First-principles data

1. LuScTa2Se8 [Cm], +1.5% biaxial strain in the (010) plane: GGA-PBE electron band mass 0.57 m₀
2. cubic ordered Al0.25Ga0.75N [P-43m], lattice parameters set to Sc3AlN4 values: LAK electron band mass 0.14 m₀
3. monoclinic ordered GaP0.75As0.25 [Cm], uniaxial [010] strain of +3%: GGA-PBE electron band mass 0.08 m₀
4. monoclinic K1 S2 Sb1 [C2/c]: BLYP electron band mass 0.49 m₀